Computed values

Compound  Case  Method  Remark  log10(ν / s⁻¹) of the reaction out of the adsorbed state at 400 °C  log10 k_fwd (k_fwd in s⁻¹, adsorbed reactant) at 400 °C
amorphous Al2O3 surface with an OH density of 7.2 nm⁻²  reaction O-[C3H9Si]* + MoOF4 → O-MoOF3* + [C3H9Si]F at a full inhibitor layer of (dimethylamino)trimethylsilane (bound by SiMe3(NMe2) + H* → SiC3H9* + C2H7N; 2.7 per nm²), less one molecule per cell,, cell footprint 1.11 nm², gas pressure set to 10 Pa  transition-state theory on r²SCAN+rVV10  not checked against measurements; an unconfirmed saddle; one patch of a glass that a learned potential made; the slab has a lower form; with estimated vibrations  12.5  4.4